Calculated properties

Formula & System & Method & Remark & Eth for recoil ejection [eV] & Threshold recoil energy as a multiple of the removal energy without relaxation \\
\hline
rearranged form of fluorinated β-Ga2O3(010), with terminal F and bridging F & recoil ejection of O from the surface, velocity given to the O atom at 50° from the outward normal, random unshadowed azimuth, O-Ga bonds to the surface: 3, 1.75 Å beneath the highest atom, 1.37 nm² cell, T = 0 K & r2SCAN molecular dynamics & not checked against measurements; it passes close to another atom & 11.8 & 1.48 \\
bare (101̄0) surface of wurtzite ZnO & recoil ejection of O from the surface, O recoil at polar 25° from the outward normal, random open azimuth, O outermost with 3 bonds to surface Zn atoms, 1.34 nm² slab cell, 0 K & r2SCAN molecular dynamics & not checked against measurements; a weaker kick sends it skimming sideways, and might free it in the end & 7.68 & 1.23 \\
initially clean W(110) with 10.6 O atoms added per nm² & recoil ejection of O from the surface, PKA: outermost O with 3 O–W bonds to the surface, direction: outward normal, cell: 0.85 nm², temperature: 0 K & r2SCAN molecular dynamics & this method missed its lab check on differences between elements' cohesive energies & 7.29 & 1.03 \\
(110) face of silicon with every top atom singly terminated by hydrogen and a subsequent HCl loading of 0.8 nm⁻² & recoil ejection of Cl from the surface, Cl atom 0.85 Å below the topmost atom, with 1 Cl-Si bond to the surface, recoil along the outward surface normal, 1.25 nm² cell, 0 K & r2SCAN molecular dynamics & this method missed its lab check on differences between elements' cohesive energies & 5.05 & 1.22 \\
initially clean Al(110) with 2.2 Cl atoms added per nm² & recoil ejection of Cl from the surface, Cl knocked outward at 0° to the surface normal, no atom higher, 1 Cl-Al bond to the substrate, 0.90 nm² supercell at 0 K & r2SCAN molecular dynamics & this method missed its lab check on differences between elements' cohesive energies & 5.01 & 1.32 \\
initially bare Cu(110), then modified (added Cl: 8.4 per nm²) & recoil ejection of Cl from the surface, kick along the outward normal to the Cl atom, which has 3 Cl-Cu bonds to the surface and lies 0.41 Å below the highest atom, 0.72 nm² cell at 0 K & r2SCAN molecular dynamics & this method missed its lab check on differences between elements' cohesive energies & 3.46 & 1.09 \\
surface formed when 9.4 Cl atoms per nm² are added to clean Ge(100) with p(2×2) dimer buckling & recoil ejection of GeCl3 from the surface, 1.28 nm² cell, 0 K, initial velocity along the outward normal given to the whole GeCl₃ unit, which is anchored by 1 Ge-Ge bond and whose Ge sits 1.39 Å below the top atom & r2SCAN molecular dynamics & this method missed its lab check on differences between elements' cohesive energies; may be off, as the trajectory didn't conserve energy well; the threshold for a recoil of one of its atoms alone could be quite different & 2.66 & 1.24 \\
bare (110)-oriented In₀.₅Ga₀.₅As surface & recoil ejection of In from the surface, velocity given to the In atom at 50° from the outward normal, random unshadowed azimuth, In-As bonds to the surface: 3, 0.71 Å beneath the highest atom, 1.46 nm² cell, T = 0 K & r2SCAN molecular dynamics & not checked against measurements; may be off, as the trajectory didn't conserve energy well; it passes close to another atom; a weaker kick sends it skimming sideways, and might free it in the end & 9.45 & 1.78 \\